formula, space group, theory, result
FeMnCa2O5, Pnma, r2SCAN+U, Mn 3d orbital occupancy per atom 4.9; occupied Mn 3d band centre relative to the VBM -3.56 eV; Fe 3d orbital occupancy per atom 5.8; occupied Fe 3d band centre relative to the VBM -5.26 eV; O 2p orbital occupancy per atom 5.2; occupied O 2p band centre relative to the VBM -2.80 eV
Ni9BaAs5, P6_3/mmc, r2SCAN meta-GGA, volume-normalized absorption cross section of a small nanosphere in water (400–700 nm) 19 μm²/μm³; volume-normalized absorption cross section of a small nanosphere in water (700–1350 nm) 5.5 μm²/μm³